Calculated properties

PET-MAD-S 1.6 (machine-learned potential) gives the beryllium zinc selenide BeZnSe2 in I-42d, tetragonal a mean lattice thermal conductivity at 300 K of 17.79 W/(m K), a lattice thermal conductivity across the c axis at 300 K of 18.04 W/(m K), a lattice thermal conductivity along the c axis at 300 K of 17.30 W/(m K) and a mean lattice thermal conductivity at 300 K with a single isotope of each element of 19.27 W/(m K).